Simulation summary

Compound, Space group, Method, Result
As1 Ni1 Pa1, "P-6m2, no. 187", r²SCAN, mean net atomic charge of Pa from Bader analysis 1.66 e; mean net atomic charge of Ni from Bader analysis -0.62 e; mean net atomic charge of As from Bader analysis -1.04 e
Ca5Au2Zn, I4/mcm, r²SCAN, mean net atomic charge of Ca from Bader analysis 1.26 e; mean net atomic charge of Au from Bader analysis -1.94 e; mean net atomic charge of Zn from Bader analysis -2.42 e
Mn1 Ru2 Ti1, "P4/mmm, no. 123", r²SCAN, mean net atomic charge of Ti from Bader analysis 1.47 e; mean net atomic charge of Mn from Bader analysis 0.62 e; mean net atomic charge of Ru from Bader analysis -1.04 e
Ni1 Se2 Te1 Y4, "P2/m, no. 10", r²SCAN+rVV10, mean net atomic charge of Y from Bader analysis 1.67 e; mean net atomic charge of Ni from Bader analysis -2.12 e; mean net atomic charge of Te from Bader analysis -1.49 e; mean net atomic charge of Se from Bader analysis -1.53 e
Ag2 Ba1 In2 Mg1, "P-3m1, no. 164", r²SCAN, mean net atomic charge of Ba from Bader analysis 1.27 e; mean net atomic charge of Mg from Bader analysis 1.53 e; mean net atomic charge of Ag from Bader analysis -0.99 e; mean net atomic charge of In from Bader analysis -0.41 e
VFeIrAl, F-43m, r²SCAN, mean net atomic charge of V from Bader analysis 1.16 e; mean net atomic charge of Fe from Bader analysis -0.37 e; mean net atomic charge of Ir from Bader analysis -2.81 e; mean net atomic charge of Al from Bader analysis 2.02 e
Tl4TiSe4, P21/c, r²SCAN+rVV10, mean net atomic charge of Tl from Bader analysis 0.53 e; mean net atomic charge of Ti from Bader analysis 1.65 e; mean net atomic charge of Se from Bader analysis -0.94 e
Sb5 Se1, "Imm2, no. 44", r²SCAN+rVV10, mean net atomic charge of Sb from Bader analysis 0.12 e; mean net atomic charge of Se from Bader analysis -0.60 e
C₁₄H₂₀Cl₂N₂Na₂O₇S₂, "C2, no. 5", r²SCAN+rVV10, mean net atomic charge of Na from Bader analysis 0.90 e; mean net atomic charge of C from Bader analysis -0.05 e; mean net atomic charge of O from Bader analysis -1.34 e; mean net atomic charge of N from Bader analysis -1.16 e; mean net atomic charge of H from Bader analysis 0.22 e; mean net atomic charge of S from Bader analysis 3.15 e
Ca1 Co2 P1 Si1, "I4mm, no. 107", r²SCAN, mean net atomic charge of Ca from Bader analysis 1.37 e; mean net atomic charge of Co from Bader analysis -0.26 e; mean net atomic charge of Si from Bader analysis 0.06 e; mean net atomic charge of P from Bader analysis -0.91 e
K2 S1 Te1 Tl1, "P2₁/m, no. 11", r²SCAN+rVV10, mean net atomic charge of K from Bader analysis 0.81 e; mean net atomic charge of Tl from Bader analysis 0.36 e; mean net atomic charge of Te from Bader analysis -0.75 e; mean net atomic charge of S from Bader analysis -1.22 e
Ni2RhCu5, C2/m, r²SCAN, mean net atomic charge of Ni from Bader analysis 0.01 e; mean net atomic charge of Rh from Bader analysis -0.35 e; mean net atomic charge of Cu from Bader analysis 0.06 e
Dy11 In9 Ni4, "Cmmm, no. 65", r²SCAN, mean net atomic charge of Dy from Bader analysis 1.34 e; mean net atomic charge of Ni from Bader analysis -1.31 e; mean net atomic charge of In from Bader analysis -1.06 e
Au3 Ca3 Ge1, "C2/m, no. 12", r²SCAN, mean net atomic charge of Ca from Bader analysis 1.41 e; mean net atomic charge of Au from Bader analysis -1.29 e; mean net atomic charge of Ge from Bader analysis -0.37 e
Zr2AsTe, P63/mmc, r²SCAN, mean net atomic charge of Zr from Bader analysis 1.52 e; mean net atomic charge of As from Bader analysis -1.84 e; mean net atomic charge of Te from Bader analysis -1.21 e
Ba2 I1 Sb1, "R-3m, no. 166", r²SCAN+rVV10, mean net atomic charge of Ba from Bader analysis 1.35 e; mean net atomic charge of Sb from Bader analysis -1.85 e; mean net atomic charge of I from Bader analysis -0.84 e
LaMn2C2, I4/mmm, r²SCAN, mean net atomic charge of La from Bader analysis 1.46 e; mean net atomic charge of Mn from Bader analysis 0.78 e; mean net atomic charge of C from Bader analysis -1.52 e
Pd2PtAu8, C2/m, r²SCAN, mean net atomic charge of Pd from Bader analysis 0.08 e; mean net atomic charge of Pt from Bader analysis -0.10 e; mean net atomic charge of Au from Bader analysis -0.01 e
Ba2 Ge5 O18 Si3, "P-6, no. 174", r²SCAN, mean net atomic charge of Ba from Bader analysis 1.71 e; mean net atomic charge of Ge from Bader analysis 2.56 e; mean net atomic charge of Si from Bader analysis 3.33 e; mean net atomic charge of O from Bader analysis -1.46 e
SrRhPF, P4/nmm, r²SCAN, mean net atomic charge of Sr from Bader analysis 1.60 e; mean net atomic charge of Rh from Bader analysis -0.23 e; mean net atomic charge of P from Bader analysis -0.51 e; mean net atomic charge of F from Bader analysis -0.86 e
Au1 Ba2 Pd1, "P4/mmm, no. 123", r²SCAN, mean net atomic charge of Ba from Bader analysis 1.20 e; mean net atomic charge of Pd from Bader analysis -1.25 e; mean net atomic charge of Au from Bader analysis -1.15 e
C15H14N3O2Pd, P-1, r²SCAN+rVV10, mean net atomic charge of N from Bader analysis -0.46 e; mean net atomic charge of H from Bader analysis 0.06 e; mean net atomic charge of Pd from Bader analysis 0.51 e; mean net atomic charge of C from Bader analysis 0.16 e; mean net atomic charge of O from Bader analysis -1.18 e
CrMn6GaN2, P4/mmm, r²SCAN, mean net atomic charge of Cr from Bader analysis 0.15 e; mean net atomic charge of Mn from Bader analysis 0.64 e; mean net atomic charge of Ga from Bader analysis -0.62 e; mean net atomic charge of N from Bader analysis -1.67 e
Ca2 Ru1 Si2, "C2/m, no. 12", r²SCAN, mean net atomic charge of Ca from Bader analysis 1.34 e; mean net atomic charge of Ru from Bader analysis -1.24 e; mean net atomic charge of Si from Bader analysis -0.72 e